{"formula": "the reaction Hf(NH)Cl* → Hf(NH)* + Cl* on Hf/N-terminated HfN(100)", "xc": "r²SCAN+rVV10//rev-vdW-DF2", "remark": "the same calculation in rev-vdW-DF2 missed its lab check; the program warned about an electronic state", "activation energy (E_a) relative to the adsorbed reactant state [eV]": 1.06}